Formula; Symmetry; Case; Functional; Remark; Calculated electronic band gap [eV]; measured
YCu₂Sn₂; P4/nmm; -2% (001) biaxial strain; rMS-RPBEl; -; 0.00; -
CaZn₂O₃; Immm; at p = 20 GPa; mBJ; -; 3.21; -
Pb2SnSTe2; I4/mmm; -; HSE06; -; 0.58; -
Hf₅W₂; R3̄m; -; r2SCAN; -; 0.00; -
RnF₃; P2₁/c; -; DD-RSH-CAM; -; 7.22; -
Pb₂Cr₃As₂O₂; I4̄m2; -2% (001) biaxial strain; PBEsol; -; 0.00; -
UCoSb; F-43m; -; r2SCAN; doubtful; 0.00; -
MgCd₃O₄; Pmmm; -; HSE12s; -; 1.56; -
La₂O₃; Pnma; under biaxial strain of +1% in the (100) plane, other dimensions fixed; PBE0; -; 4.65; unstrained La2O3 (P-3m1): band gap 5.4 eV
Zr₂SnSSe₅; Cm; +1.6% (001) biaxial strain; HSE06+D3(BJ); -; 0.43; -
Y₂MnPt₄As₃; P4̄m2; -; PBEsol+DMFT; -; 0.00; -
AgHg₂InSe₄; P1; -; PBEsol; -; 0.00; -
Sc₃Hf₂N₄; R3̄m; under uniaxial strain of +1% in the [0001] direction; r2SCAN; -; 0.00; -
Cr2GaN; P63/mmc; -; HSE06; -; 0.00; -
Ga₃AlSbAs₃; P3m1; -; HSE12s; -; 0.35; -
SrAg2Pt; Cmcm; -; HSE06; -; 0.00; -
NaCdF₃; R3c; under uniaxial strain of -1% in the [112̄0] direction; HSE06; -; 5.53; -
Zn₂Ge₂PAs₃; P1; under uniaxial strain of +2% in the [100] direction; PBEsol; -; 0.00; -
Mn₂RuAuSb₂; P4̄m2; under uniaxial strain of +3% in the [110] direction; HSE06; -; 0.00; -
Ag₂ZnSiS₂Te₂; C2; -; PBEsol; -; 0.63; -
CdO; P6₃mc; at p = 16 GPa; LDA; -; 0.00; CdO (Fm-3m) at ambient pressure: optical gap 2.5 eV (direct)
Li₂CN₂; I4/mmm; under biaxial strain of +1% in the (001) plane, other dimensions fixed; HSE06@PBE; -; 4.80; -
Ba3SiI2; Immm; -; HSE06; doubtful; 0.28; -
AgCuAlInSe₄; I4̄; -; HSE03; -; 0.92; -